Relaxed structures from a DFT study of interstitial O at the Si core of the Frank partial of vacancy type in SiC (P63mc)

They can include metastable forms and reference structures, such as a clean host or a free molecule. Learned potentials proposed many of the starting structures, and made any amorphous part.

The defect in the dipole's cell (C360OSi360, charge +1, net moment 1 μB), relaxed in r2SCAN:
721
Lattice="15.9459 -19.0004 0.0069 16.0182 19.0004 0.1043 0 0 12.3107" pbc="T T T"
Si 21.268 -10.88 0.047
C 15.93 -9.079 0.033
Si 19.466 -8.442 0.048
C 14.182 -6.494 0.047
C 21.251 -8.99 0.053
Si 24.797 -8.02 0.071
C 19.462 -6.56 0.063
C 24.796 -6.138 0.072
Si 15.966 -5.936 0.06
Si 21.213 -5.885 0.068
C 16.007 -4.066 0.087
C 21.206 -4.033 0.08
C 10.699 -3.711 0.062
Si 17.766 -3.448 0.086
Si 22.934 -3.371 0.079
Si 12.536 -3.338 0.091
C 17.835 -1.574 0.105
C 22.974 -1.543 0.085
Si 21.241 -0.965 0.093
Si 16.101 -0.938 0.125
O 26.132 0.49 0.093
C 16.1 0.927 0.141
C 21.244 0.882 0.101
Si 24.631 1.304 0.09
Si 19.503 1.541 0.113
C 8.99 2.87 0.117
C 14.285 3.413 0.141
C 19.491 3.411 0.108
Si 10.732 3.753 0.144
Si 21.258 3.957 0.098
Si 16.023 4.059 0.123
C 10.69 5.613 0.11
Si 7.125 5.753 0.067
C 21.282 5.823 0.092
C 16.007 5.933 0.106
Si 12.457 6.384 0.109
Si 17.768 6.569 0.097
C 7.131 7.662 0.067
C 12.466 8.265 0.094
C 17.767 8.461 0.086
Si 10.659 8.695 0.088
Si 15.991 9.079 0.088
C 10.66 10.583 0.074
C 12.677 -1.512 0.164
Si 10.97 -0.868 0.22
Si 14.37 1.552 0.176
C 11.037 0.921 0.277
Si 9.219 1.028 0.391
Si 6.367 0.229 1.23
C 7.994 -3.323 1.412
Si 4.467 -2.308 1.433
C 4.508 -0.358 1.362
Si 27.472 0.578 1.434
C 16.816 -16.749 1.496
C 18.633 -14.197 1.531
C 13.248 -14.039 1.523
Si 15.05 -13.485 1.53
C 9.732 -11.109 1.533
Si 13.29 -10.824 1.548
C 7.943 -8.396 1.511
Si 11.509 -8.152 1.546
C 6.162 -5.68 1.485
Si 7.967 -5.229 1.47
C 2.638 -2.904 1.466
Si 0.858 0.327 1.47
C 6.359 2.287 1.485
Si 2.692 2.884 1.485
Si 20.419 -13.514 1.553
C 15.046 -11.573 1.551
C 20.406 -11.585 1.577
Si 18.612 -10.998 1.567
C 18.593 -9.102 1.582
C 13.262 -8.936 1.56
C 23.925 -8.736 1.605
Si 16.823 -8.463 1.578
Si 22.119 -8.299 1.598
C 16.827 -6.576 1.597
C 22.116 -6.427 1.607
C 11.509 -6.271 1.559
Si 18.59 -5.949 1.604
Si 13.327 -5.836 1.588
Si 23.868 -5.687 1.616
C 18.614 -4.077 1.624
C 13.382 -3.987 1.626
C 23.841 -3.853 1.623
Si 15.162 -3.422 1.631
Si 20.358 -3.428 1.626
Si 9.811 -3.012 1.605
C 29.138 -2.935 1.612
Si 25.457 -2.836 1.618
C 20.418 -1.567 1.649
Si 23.881 -1.073 1.639
C 30.995 -0.304 1.609
Si 22.087 1.443 1.642
C 27.39 2.515 1.61
Si 29.235 3.039 1.615
Si 8.043 3.314 1.631
C 22.108 3.303 1.637
Si 23.89 3.778 1.641
Si 18.634 4.051 1.646
C 8.035 5.226 1.618
C 23.935 5.625 1.629
C 18.64 5.926 1.635
Si 25.756 5.997 1.632
Si 9.78 6.106 1.642
Si 15.122 6.54 1.643
Si 20.416 6.496 1.627
C 9.799 7.992 1.628
Si 7.985 8.383 1.607
C 15.121 8.428 1.629
C 20.419 8.38 1.62
Si 23.993 8.716 1.624
Si 13.327 8.951 1.63
Si 18.656 9.072 1.621
C 13.315 10.856 1.616
C 18.643 10.971 1.611
Si 11.506 11.321 1.608
Si 22.201 11.409 1.609
Si 16.861 11.631 1.612
C 11.49 13.253 1.598
C 16.846 13.554 1.601
Si 13.228 14.089 1.606
Si 18.644 14.17 1.591
Si 15.012 16.751 1.595
C 15.254 -1.557 1.667
Si 13.531 -0.915 1.7
Si 18.675 -0.948 1.651
C 23.878 0.76 1.684
C 13.555 0.927 1.729
C 18.662 0.919 1.652
Si 16.931 1.56 1.672
C 11.675 3.326 1.694
C 16.887 3.438 1.661
Si 13.404 3.995 1.678
C 13.37 5.847 1.651
C 9.941 -1.178 1.788
Si 11.819 1.511 1.79
C 8.76 -0.069 2.042
C 7.285 -0.565 2.616
Si 7.181 -2.514 2.907
Si 3.592 0.305 2.94
C 14.067 -16.691 3.042
Si 15.904 -16.094 3.039
Si 8.844 -7.855 3.049
C 8.826 -5.956 3.026
Si 5.314 -4.952 3.018
C 5.348 -3.007 2.981
C 1.755 -0.326 2.993
C 3.604 2.238 3.015
Si 5.419 2.91 3.034
C 15.926 -14.174 3.064
Si 17.727 -13.555 3.073
Si 12.389 -13.302 3.067
C 17.721 -11.639 3.099
C 12.386 -11.392 3.081
Si 15.946 -10.973 3.096
Si 21.268 -10.883 3.124
Si 10.638 -10.574 3.074
C 15.931 -9.08 3.111
C 21.25 -8.995 3.129
C 10.597 -8.685 3.078
Si 14.172 -8.371 3.105
Si 19.467 -8.441 3.125
Si 24.797 -8.033 3.146
C 19.465 -6.557 3.141
C 14.183 -6.494 3.125
C 24.797 -6.161 3.148
Si 15.966 -5.936 3.139
Si 21.218 -5.88 3.148
Si 10.653 -5.575 3.097
Si 26.506 -5.238 3.142
C 10.699 -3.711 3.14
C 26.467 -3.288 3.136
Si 28.159 -2.338 3.132
C 28.042 -0.27 3.081
Si 30.021 0.368 3.115
C 5.393 4.874 3.085
Si 7.125 5.752 3.145
C 7.131 7.66 3.144
C 10.663 10.578 3.148
C 21.303 10.839 3.149
Si 19.539 11.581 3.148
C 14.151 13.498 3.146
C 19.529 13.502 3.133
Si 15.936 14.184 3.14
C 15.919 16.114 3.133
Si 17.747 16.748 3.112
C 16.008 -4.066 3.166
C 21.218 -4.021 3.163
Si 17.767 -3.446 3.167
Si 22.949 -3.354 3.18
Si 12.535 -3.338 3.169
C 17.835 -1.571 3.192
C 12.675 -1.512 3.242
C 23.033 -1.497 3.228
Si 16.102 -0.938 3.207
Si 21.269 -0.942 3.198
C 16.11 0.929 3.223
C 21.213 0.896 3.175
Si 19.497 1.544 3.189
C 8.989 2.87 3.195
C 24.703 3.11 3.2
Si 26.547 3.309 3.175
C 14.287 3.413 3.219
C 19.485 3.415 3.183
Si 10.732 3.753 3.222
Si 21.247 3.975 3.172
Si 16.025 4.058 3.201
C 26.61 5.231 3.163
C 10.69 5.613 3.188
C 21.278 5.837 3.164
C 16.008 5.932 3.183
Si 23.075 6.321 3.166
Si 12.457 6.382 3.187
Si 17.769 6.568 3.174
C 23.078 8.194 3.162
C 12.468 8.262 3.171
C 17.768 8.461 3.162
Si 10.661 8.692 3.164
Si 21.321 8.949 3.158
Si 15.991 9.079 3.165
C 15.975 10.983 3.153
Si 14.176 11.556 3.154
Si 10.968 -0.868 3.297
Si 14.376 1.552 3.255
C 11.035 0.921 3.355
Si 24.29 1.339 3.428
Si 9.217 1.028 3.469
Si 6.366 0.228 4.309
C 4.506 -0.36 4.441
Si 7.967 -5.229 4.547
C 7.995 -3.323 4.489
C 2.635 -2.905 4.545
Si 4.465 -2.309 4.511
Si 0.81 0.324 4.533
C 16.798 -16.755 4.572
C 18.627 -14.202 4.608
C 13.241 -14.046 4.601
Si 15.041 -13.491 4.607
Si 20.416 -13.517 4.631
C 15.044 -11.576 4.629
C 9.734 -11.107 4.61
Si 18.61 -10.999 4.644
Si 13.287 -10.828 4.625
C 13.261 -8.938 4.638
C 7.944 -8.393 4.588
Si 11.509 -8.153 4.623
C 11.509 -6.271 4.636
C 6.163 -5.68 4.563
C 6.358 2.286 4.563
Si 2.682 2.878 4.562
C 20.405 -11.588 4.655
C 18.594 -9.102 4.659
C 23.925 -8.743 4.683
Si 16.824 -8.463 4.655
Si 22.115 -8.31 4.675
C 16.83 -6.574 4.675
C 22.109 -6.444 4.685
Si 18.594 -5.946 4.682
Si 13.327 -5.836 4.666
Si 23.86 -5.727 4.693
C 18.62 -4.073 4.702
C 13.38 -3.987 4.704
C 23.833 -3.914 4.7
Si 15.16 -3.422 4.708
Si 20.365 -3.418 4.705
Si 9.811 -3.012 4.683
Si 25.474 -2.977 4.691
C 29.105 -2.923 4.679
C 15.249 -1.557 4.743
C 20.434 -1.556 4.734
Si 24.181 -1.129 4.696
Si 18.687 -0.944 4.733
C 30.898 -0.308 4.665
C 25.309 0.406 4.676
Si 27.206 0.523 4.66
C 18.682 0.923 4.742
Si 22.161 1.516 4.666
C 27.379 2.506 4.693
Si 29.203 3.023 4.693
Si 8.042 3.314 4.709
C 16.888 3.438 4.74
C 22.084 3.368 4.717
Si 23.869 3.816 4.722
Si 18.635 4.052 4.725
C 8.034 5.225 4.696
C 23.934 5.653 4.715
C 13.371 5.846 4.728
C 18.64 5.928 4.714
Si 25.757 5.997 4.706
Si 9.781 6.105 4.72
Si 15.124 6.54 4.721
Si 20.414 6.502 4.705
C 9.801 7.991 4.706
Si 7.985 8.378 4.685
C 15.122 8.427 4.707
C 20.418 8.384 4.698
Si 23.994 8.719 4.701
Si 13.329 8.948 4.707
Si 18.655 9.073 4.699
C 13.316 10.852 4.694
C 18.642 10.972 4.689
Si 11.507 11.312 4.686
Si 22.201 11.41 4.686
Si 16.859 11.631 4.69
C 11.487 13.238 4.676
C 16.843 13.554 4.68
Si 13.215 14.093 4.68
Si 18.642 14.169 4.669
Si 14.976 16.751 4.665
Si 13.528 -0.915 4.777
C 13.555 0.927 4.805
Si 16.943 1.562 4.757
C 11.675 3.326 4.771
Si 13.405 3.994 4.755
C 9.941 -1.179 4.866
Si 11.818 1.511 4.867
C 8.759 -0.069 5.12
C 7.285 -0.565 5.694
Si 7.182 -2.515 5.985
Si 3.58 0.304 6.011
C 14.054 -16.696 6.121
Si 15.889 -16.099 6.117
C 15.922 -14.177 6.142
Si 12.388 -13.305 6.144
Si 8.844 -7.855 6.128
C 8.826 -5.956 6.104
Si 5.314 -4.953 6.095
C 5.349 -3.009 6.057
C 1.726 -0.328 6.059
C 3.598 2.236 6.091
Si 5.416 2.909 6.111
Si 17.723 -13.558 6.151
C 17.72 -11.641 6.177
C 12.385 -11.394 6.16
Si 15.945 -10.974 6.172
Si 21.267 -10.886 6.202
Si 10.639 -10.575 6.151
C 15.93 -9.08 6.188
C 21.249 -9 6.209
C 10.597 -8.686 6.157
Si 14.172 -8.372 6.182
Si 19.468 -8.44 6.203
Si 24.8 -8.044 6.226
C 19.469 -6.553 6.219
C 14.183 -6.495 6.202
C 24.8 -6.177 6.228
Si 15.966 -5.936 6.215
Si 21.224 -5.876 6.224
Si 10.652 -5.576 6.175
Si 26.513 -5.258 6.23
C 16.007 -4.066 6.242
C 21.234 -4.01 6.235
C 10.698 -3.711 6.218
Si 17.765 -3.445 6.242
Si 12.534 -3.338 6.246
Si 22.974 -3.337 6.233
C 26.479 -3.322 6.23
Si 28.155 -2.33 6.224
C 23.132 -1.435 6.238
Si 21.335 -0.923 6.249
C 28.074 -0.271 6.222
Si 29.97 0.355 6.212
Si 24.579 1.217 6.234
C 24.698 3.066 6.242
Si 26.552 3.314 6.237
C 5.391 4.872 6.162
C 26.605 5.234 6.244
Si 7.124 5.751 6.223
C 21.274 5.851 6.247
Si 23.07 6.339 6.243
C 7.131 7.659 6.222
C 23.076 8.207 6.24
C 12.47 8.26 6.249
C 17.768 8.462 6.241
Si 10.664 8.689 6.243
Si 21.319 8.953 6.237
Si 15.991 9.079 6.243
C 10.667 10.573 6.229
C 21.302 10.842 6.227
C 15.973 10.984 6.231
Si 14.173 11.557 6.231
Si 19.538 11.582 6.225
C 14.143 13.503 6.222
C 19.529 13.502 6.209
Si 15.93 14.186 6.216
C 15.904 16.119 6.204
Si 17.734 16.747 6.185
C 17.828 -1.572 6.261
C 12.674 -1.512 6.32
Si 16.098 -0.938 6.28
C 16.106 0.928 6.296
C 21.318 0.915 6.259
Si 19.547 1.548 6.269
Si 14.374 1.552 6.331
C 8.99 2.87 6.272
C 14.287 3.413 6.297
C 19.486 3.418 6.264
Si 10.732 3.752 6.3
Si 21.237 3.992 6.254
Si 16.025 4.058 6.279
C 10.691 5.612 6.266
C 16.009 5.932 6.261
Si 12.459 6.381 6.265
Si 17.769 6.569 6.253
Si 10.967 -0.867 6.375
C 11.035 0.921 6.433
Si 9.218 1.028 6.546
Si 6.365 0.228 7.382
C 4.505 -0.36 7.511
C 16.798 -16.755 7.648
C 6.163 -5.681 7.641
Si 7.967 -5.229 7.625
C 7.994 -3.323 7.567
C 2.635 -2.906 7.616
Si 4.464 -2.309 7.585
Si 0.811 0.324 7.613
C 6.358 2.286 7.639
Si 2.682 2.878 7.638
C 18.627 -14.202 7.685
C 13.241 -14.046 7.681
Si 15.041 -13.491 7.684
Si 20.416 -13.517 7.709
C 15.044 -11.576 7.706
C 20.405 -11.588 7.734
C 9.734 -11.107 7.688
Si 18.61 -10.999 7.721
Si 13.287 -10.828 7.702
C 18.594 -9.101 7.736
C 13.261 -8.938 7.715
Si 16.824 -8.462 7.732
C 7.944 -8.393 7.668
Si 11.509 -8.153 7.701
C 11.509 -6.271 7.714
Si 13.327 -5.836 7.743
C 30.899 -0.308 7.746
Si 18.642 14.169 7.744
Si 14.977 16.751 7.746
C 23.925 -8.743 7.764
Si 22.115 -8.31 7.752
C 16.83 -6.574 7.751
C 22.109 -6.444 7.761
Si 18.594 -5.946 7.758
Si 23.86 -5.726 7.762
C 18.62 -4.073 7.775
C 13.38 -3.987 7.781
C 23.833 -3.913 7.764
Si 15.16 -3.422 7.785
Si 20.365 -3.417 7.769
Si 9.811 -3.012 7.76
Si 25.474 -2.976 7.771
C 29.106 -2.924 7.767
C 15.249 -1.557 7.819
C 20.434 -1.556 7.764
Si 24.18 -1.128 7.78
Si 18.687 -0.943 7.788
C 25.305 0.408 7.797
Si 27.204 0.525 7.791
C 18.68 0.923 7.801
Si 16.942 1.562 7.824
C 27.379 2.506 7.774
Si 29.203 3.023 7.767
Si 8.042 3.314 7.786
C 11.675 3.326 7.849
C 16.888 3.438 7.818
C 22.082 3.369 7.79
Si 23.869 3.814 7.767
Si 13.405 3.994 7.833
Si 18.634 4.052 7.805
C 8.035 5.225 7.773
C 23.933 5.652 7.771
C 13.371 5.846 7.807
C 18.64 5.928 7.793
Si 25.757 5.997 7.785
Si 9.781 6.105 7.798
Si 15.124 6.54 7.799
Si 20.414 6.502 7.788
C 9.801 7.991 7.784
Si 7.985 8.378 7.765
C 15.122 8.427 7.785
C 20.418 8.384 7.779
Si 23.994 8.719 7.78
Si 13.329 8.948 7.785
Si 18.655 9.073 7.778
C 13.316 10.852 7.772
C 18.642 10.972 7.766
Si 11.507 11.312 7.771
Si 22.201 11.41 7.765
Si 16.859 11.631 7.766
C 11.487 13.238 7.77
C 16.843 13.554 7.753
Si 13.215 14.093 7.763
C 9.94 -1.178 7.944
Si 13.528 -0.915 7.854
C 13.555 0.927 7.882
Si 11.818 1.511 7.945
Si 22.153 1.517 7.851
C 8.759 -0.069 8.198
C 7.283 -0.564 8.771
C 5.348 -3.008 9.133
Si 7.181 -2.514 9.062
C 1.754 -0.326 9.126
Si 3.592 0.305 9.083
Si 24.287 1.338 9.056
C 14.066 -16.691 9.2
Si 15.905 -16.094 9.194
C 15.926 -14.174 9.219
Si 17.727 -13.555 9.228
Si 12.388 -13.302 9.221
C 12.386 -11.392 9.238
Si 15.946 -10.973 9.248
Si 10.638 -10.574 9.229
C 10.597 -8.685 9.235
Si 8.844 -7.855 9.206
C 8.826 -5.956 9.182
Si 5.313 -4.952 9.172
C 3.604 2.238 9.166
Si 5.419 2.91 9.188
C 5.393 4.874 9.239
C 17.721 -11.639 9.254
Si 21.268 -10.883 9.281
C 15.93 -9.08 9.265
C 21.25 -8.995 9.288
Si 14.172 -8.371 9.258
Si 19.467 -8.441 9.28
Si 24.797 -8.033 9.307
C 19.466 -6.556 9.296
C 14.183 -6.494 9.279
C 24.797 -6.16 9.307
Si 15.966 -5.936 9.292
Si 21.218 -5.88 9.299
Si 10.653 -5.575 9.252
Si 26.506 -5.238 9.318
C 16.008 -4.066 9.318
C 21.218 -4.021 9.307
C 10.698 -3.711 9.295
Si 17.767 -3.446 9.316
Si 22.95 -3.353 9.287
Si 12.535 -3.338 9.324
C 26.467 -3.288 9.324
Si 28.159 -2.34 9.315
C 17.835 -1.571 9.329
C 23.034 -1.494 9.251
Si 21.269 -0.942 9.299
Si 30.023 0.368 9.307
C 21.209 0.896 9.341
Si 19.494 1.544 9.348
C 8.989 2.87 9.349
C 24.703 3.108 9.286
Si 26.546 3.309 9.299
C 19.485 3.416 9.345
Si 21.247 3.976 9.336
C 26.61 5.23 9.325
C 10.69 5.613 9.344
Si 7.125 5.752 9.3
C 21.277 5.837 9.331
C 16.008 5.932 9.339
Si 23.075 6.321 9.32
Si 12.457 6.382 9.342
Si 17.769 6.568 9.331
C 7.131 7.66 9.301
C 23.078 8.194 9.318
C 12.468 8.263 9.327
C 17.768 8.461 9.32
Si 10.661 8.693 9.322
Si 21.321 8.949 9.316
Si 15.991 9.079 9.321
C 10.663 10.578 9.31
C 21.304 10.839 9.306
C 15.975 10.983 9.309
Si 14.176 11.556 9.307
Si 19.539 11.581 9.303
C 14.151 13.497 9.298
C 19.529 13.502 9.286
Si 15.936 14.183 9.291
C 15.919 16.114 9.275
Si 17.746 16.747 9.258
C 12.675 -1.512 9.397
Si 16.101 -0.937 9.353
C 28.046 -0.271 9.359
C 16.109 0.929 9.37
Si 14.375 1.552 9.407
C 14.287 3.413 9.375
Si 10.732 3.753 9.377
Si 16.025 4.058 9.357
Si 10.968 -0.868 9.453
C 11.035 0.921 9.51
Si 9.217 1.028 9.624
Si 6.367 0.229 10.461
C 7.994 -3.323 10.645
C 4.508 -0.358 10.59
C 16.816 -16.749 10.724
C 7.943 -8.396 10.745
C 6.162 -5.68 10.718
Si 7.967 -5.229 10.703
C 2.638 -2.904 10.695
Si 4.467 -2.308 10.663
Si 0.858 0.327 10.676
C 6.359 2.287 10.717
Si 2.692 2.883 10.715
C 18.633 -14.197 10.762
C 13.247 -14.04 10.759
Si 15.05 -13.486 10.762
Si 20.419 -13.514 10.786
C 15.046 -11.573 10.784
C 20.406 -11.585 10.811
C 9.732 -11.109 10.765
Si 18.611 -10.998 10.798
Si 13.29 -10.824 10.778
C 18.593 -9.102 10.813
C 13.262 -8.936 10.792
C 23.925 -8.736 10.843
Si 16.823 -8.463 10.81
Si 22.119 -8.299 10.829
Si 11.509 -8.152 10.778
C 16.827 -6.576 10.829
C 22.116 -6.427 10.839
C 11.509 -6.271 10.792
Si 18.59 -5.949 10.836
Si 13.327 -5.836 10.82
Si 23.868 -5.686 10.839
C 23.841 -3.852 10.842
Si 20.358 -3.428 10.849
Si 9.811 -3.012 10.838
C 29.138 -2.936 10.834
Si 25.457 -2.835 10.845
C 20.418 -1.567 10.849
Si 23.882 -1.072 10.842
C 30.995 -0.304 10.802
C 23.881 0.761 10.807
Si 29.236 3.038 10.845
Si 23.89 3.777 10.849
Si 7.985 8.383 10.843
C 13.315 10.856 10.849
C 18.643 10.971 10.844
Si 11.506 11.322 10.849
Si 22.201 11.409 10.842
Si 16.861 11.63 10.844
C 11.49 13.253 10.848
C 16.846 13.554 10.832
Si 13.228 14.088 10.837
Si 18.644 14.17 10.822
Si 15.011 16.75 10.815
C 18.614 -4.077 10.853
C 13.382 -3.987 10.858
Si 15.162 -3.422 10.862
C 15.254 -1.557 10.896
Si 13.531 -0.915 10.932
Si 18.674 -0.948 10.87
C 18.66 0.919 10.891
Si 22.088 1.443 10.867
Si 16.93 1.56 10.909
C 27.388 2.512 10.857
Si 8.043 3.314 10.864
C 11.675 3.326 10.927
C 22.109 3.303 10.868
C 16.887 3.438 10.897
Si 13.404 3.995 10.911
Si 18.633 4.051 10.883
C 8.035 5.226 10.851
C 23.935 5.625 10.857
C 13.37 5.848 10.884
C 18.64 5.926 10.872
Si 25.756 5.997 10.859
Si 9.78 6.106 10.875
Si 15.122 6.54 10.876
Si 20.416 6.496 10.867
C 9.799 7.992 10.862
C 15.121 8.428 10.862
C 20.419 8.38 10.857
Si 23.993 8.715 10.858
Si 13.327 8.951 10.863
Si 18.656 9.072 10.856
C 9.941 -1.178 11.022
Si 27.48 0.577 11.008
C 13.555 0.927 10.958
Si 11.818 1.511 11.022
C 8.76 -0.069 11.275
C 7.285 -0.564 11.849
Si 7.181 -2.514 12.14
C 5.348 -3.007 12.212
C 1.757 -0.323 12.215
Si 3.595 0.307 12.167
C 3.607 2.24 12.246
C 14.097 -16.684 12.276
Si 15.921 -16.082 12.272
C 15.935 -14.166 12.297
Si 17.732 -13.55 12.306
Si 12.399 -13.289 12.3
C 17.723 -11.636 12.332
C 12.39 -11.385 12.315
Si 15.947 -10.971 12.327
Si 10.638 -10.575 12.307
C 10.597 -8.686 12.312
Si 14.172 -8.371 12.337
Si 8.844 -7.855 12.283
C 8.826 -5.957 12.259
Si 10.653 -5.575 12.33
Si 5.314 -4.952 12.25
Si 5.421 2.911 12.266
C 5.394 4.875 12.317
Si 17.751 16.75 12.34
Si 26.506 -5.204 12.385
C 26.473 -3.209 12.385
Si 28.237 -2.333 12.379
C 28.417 -0.284 12.374
Si 30.172 0.358 12.366
C 24.739 3.11 12.399
Si 26.573 3.363 12.393
C 26.621 5.257 12.399
Si 23.077 6.313 12.398
C 23.078 8.189 12.396
Si 21.322 8.948 12.392
C 21.304 10.839 12.383
C 15.975 10.983 12.386
Si 14.177 11.557 12.386
Si 19.54 11.581 12.38
C 14.154 13.498 12.377
C 19.53 13.503 12.365
Si 15.939 14.184 12.371
C 15.924 16.117 12.359
